Simulation summary

At the LDA level, a neutral Mo-on-W antisite in ordered W0.25Mo0.75N [P-3m1, No. 164] (32-atom simulation cell) shows a mean radial shift ⟨Δr⟩ of the defect's first neighbours (negative if inward) of 0.006 Å and a largest displacement magnitude among host-lattice atoms of 0.009 Å.

According to PBE, a neutral Mg vacancy (site 2 of 3) in MgZnSe2 [P3m1] (36-atom cell) has a mean radial shift ⟨Δr⟩ of the defect's first neighbours (negative if inward) of -0.132 Å and a largest displacement magnitude among host-lattice atoms of 0.160 Å.

According to PBE, a neutral Ge-site vacancy (site 7 of 9) in ordered Sn0.1Ge0.9 [Cm, No. 8] (30-atom simulation cell) has a mean radial shift ⟨Δr⟩ of the defect's first neighbours (negative if inward) of -0.501 Å and a largest displacement magnitude among host-lattice atoms of 1.855 Å.

At the PBEsol level, a neutral Co-on-Al antisite (next to 6 Al and 8 Cu) in CoCu2Al3 [P4/mmm] (24-atom cell) shows a mean radial shift ⟨Δr⟩ of the defect's first neighbours (negative if inward) of -0.021 Å and a largest displacement magnitude among host-lattice atoms of 0.062 Å.

According to LDA, a neutral In vacancy in InGaTe2 [R-3m] (28-atom cell) has a mean radial shift ⟨Δr⟩ of the defect's first neighbours (negative if inward) of -0.074 Å and a largest displacement magnitude among host-lattice atoms of 0.188 Å.

According to PBE, a neutral Si-on-Ge antisite in GeSiCSn [P3m1, No. 156] (36-atom simulation cell) has a mean radial shift ⟨Δr⟩ of the defect's first neighbours (negative if inward) of -0.033 Å and a largest displacement magnitude among host-lattice atoms of 0.034 Å.

According to PBE+D3(BJ), a neutral Ga-site vacancy (site 1 of 8) in ordered GaTe0.125Se0.875 [P3m1, No. 156] (48-atom simulation cell) has a mean radial shift ⟨Δr⟩ of the defect's first neighbours (negative if inward) of -0.608 Å and a largest displacement magnitude among host-lattice atoms of 1.198 Å.

According to PBE, a neutral Al-on-vanadium antisite in V2AlO4 [I41/amd, No. 141] (28-atom simulation cell) has a mean radial shift ⟨Δr⟩ of the defect's first neighbours (negative if inward) of -0.119 Å and a largest displacement magnitude among host-lattice atoms of 0.143 Å.

At the PBE+D3(BJ) level, a neutral Bi-site vacancy (site 3 of 3) in nevskite (BiSe) (36-atom simulation cell) shows a mean radial shift ⟨Δr⟩ of the defect's first neighbours (negative if inward) of 0.035 Å and a largest displacement magnitude among host-lattice atoms of 0.214 Å.

At the PBEsol level, a neutral Pb-site vacancy in ordered PbS0.5Se0.5 [R-3m, No. 166] (28-atom simulation cell) shows a mean radial shift ⟨Δr⟩ of the defect's first neighbours (negative if inward) of 0.106 Å and a largest displacement magnitude among host-lattice atoms of 0.157 Å.

According to r2SCAN, a neutral Zr-on-Ti antisite (5-fold site) in Pb3ZrTi2O9 [Pm, No. 6] (30-atom simulation cell) has a mean radial shift ⟨Δr⟩ of the defect's first neighbours (negative if inward) of 0.099 Å and a largest displacement magnitude among host-lattice atoms of 0.124 Å.

At the PBEsol level, a neutral Si-site vacancy in ordered Ge1.5Si1.5N4 [R3, No. 146] (28-atom simulation cell) shows a mean radial shift ⟨Δr⟩ of the defect's first neighbours (negative if inward) of 0.143 Å and a largest displacement magnitude among host-lattice atoms of 0.280 Å.